DFT results

Calculations on TiAg₃ [#194] (ε_biax = +1% in the (0001) plane) with HSE03 yield a DOS near EF (about ±0.2 eV) of 0.486 states/eV per atom, a spin polarisation in the vicinity of the Fermi level of 17.68 % and a highest spin magnetic moment among all atomic sites of 1.546 Bohr magnetons. With r2SCAN+rVV10, we obtain for YNi₂P₂ [#164] (fixed ScNi₂P₂ cell) a DOS near EF (about ±0.2 eV) of 0.649 states/eV per atom. Calculations on PdO₂F [#20] with r2SCAN yield a DOS near EF (about ±0.2 eV) of 0.458 states/eV per atom. Calculations on MnCuZn6 [P4/mmm] (+2% biaxial strain in the (001) plane, other dimensions held) with mTASK yield a DOS near EF (about ±0.2 eV) of 0.232 states/eV per atom, a spin polarisation in the vicinity of the Fermi level of -16.71 % and a highest spin magnetic moment among all atomic sites of 4.153 Bohr magnetons. With rMS-RPBEl, we obtain for BaZn₂PtAu [#107] a DOS near EF (about ±0.2 eV) of 0.428 states/eV per atom. Calculations on ordered Ta₀.₅Nb₀.₅W [#225] with HISS yield a DOS near EF (about ±0.2 eV) of 0.689 states/eV per atom and an average Fermi velocity of 7.072 10⁵ m/s. Calculations on MoZn3 [Pmm2] (on the lattice of MoPd3) with HISS yield a DOS near EF (about ±0.2 eV) of 0.243 states/eV per atom and an average Fermi velocity of 4.669 10⁵ m/s. Calculations on Hf₂MoSiC₄ [#156] with r2SCAN yield a DOS near EF (about ±0.2 eV) of 0.273 states/eV per atom. Calculations on BaAg2Sn3 [P6/mmm] with r2SCAN+D3(BJ)-ATM (remark: doubtful) yield a DOS near EF (about ±0.2 eV) of 0.397 states/eV per atom. Calculations on BaRhInSn [#160] with TM yield a DOS near EF (about ±0.2 eV) of 0.698 states/eV per atom and an average Fermi velocity of 4.247 10⁵ m/s. Calculations on HfIrAg₂ [#123] with HSE06 yield a DOS near EF (about ±0.2 eV) of 0.579 states/eV per atom and an average Fermi velocity of 4.505 10⁵ m/s. With r2SCAN, we obtain for Al₅Ga [#65] (fixed Al₅Si cell) a DOS near EF (about ±0.2 eV) of 0.351 states/eV per atom. Calculations on HfTaNbC₃ [#44] (uniaxially strained by -0.5% along [100]) with LDA yield a DOS near EF (about ±0.2 eV) of 0.301 states/eV per atom. With HSE06, we obtain for Y₄Al₂O [#139] (remark: doubtful: the average over energy may be far from the value at the Fermi level itself, and can even change the other way) a DOS near EF (about ±0.2 eV) of 0.260 states/eV per atom. With PBEsol, we obtain for Co₃CdN [#221] a DOS near EF (about ±0.2 eV) of 1.006 states/eV per atom, a spin polarisation in the vicinity of the Fermi level of -44.98 % and a highest spin magnetic moment among all atomic sites of 0.994 Bohr magnetons. Calculations on Co₄NiAu [#123] with r2SCAN yield a DOS near EF (about ±0.2 eV) of 0.823 states/eV per atom, a spin polarisation in the vicinity of the Fermi level of -70.97 %, a G_Hill of 76.55 GPa, a modulus of elasticity (Hill average) of 202.2 GPa, an elastic stiffness constant C11 of 334.6 GPa and an elastic stiffness constant C12 of 107.0 GPa. With v2-sregTM, we obtain for LaIrCuZn [#160] a DOS near EF (about ±0.2 eV) of 0.512 states/eV per atom and an average Fermi velocity of 4.204 10⁵ m/s. With WC, we obtain for SnSiGe2 [P3m1] a DOS near EF (about ±0.2 eV) of 0.101 states/eV per atom. Calculations on BaAu₂Sn₂ [#11] with BEEF-vdW (remark: doubtful) yield a DOS near EF (about ±0.2 eV) of 0.503 states/eV per atom. With PBEsol, we obtain for TiPtAl₂ [#225] a DOS near EF (about ±0.2 eV) of 0.704 states/eV per atom, an average Fermi velocity of 2.750 10⁵ m/s, a spin polarisation in the vicinity of the Fermi level of 64.13 %, a G_Hill of 58.88 GPa, a modulus of elasticity (Hill average) of 156.5 GPa and an elastic stiffness constant C11 of 198.2 GPa. With rSCAN, we obtain for SrAlSi [#109] a DOS near EF (about ±0.2 eV) of 0.396 states/eV per atom. With PBEsol, we obtain for NiW₃B₄ [#8] (+3.6% shear deformation between [100] and [010]) a DOS near EF (about ±0.2 eV) of 0.387 states/eV per atom, an E_strain of 7.523 meV per atom and a shearing stress (τ) of 6.826 GPa. Calculations on Nb₂AlC MAX phase with PBEsol yield a DOS near EF (about ±0.2 eV) of 0.398 states/eV per atom. Calculations on ZrGa2 [P6/mmm] (+3% shear strain between [0001] and [11-20]) with SOGGA yield a DOS near EF (about ±0.2 eV) of 0.190 states/eV per atom, an E_strain of 4.533 meV per atom and a shearing stress (τ) of 2.822 GPa.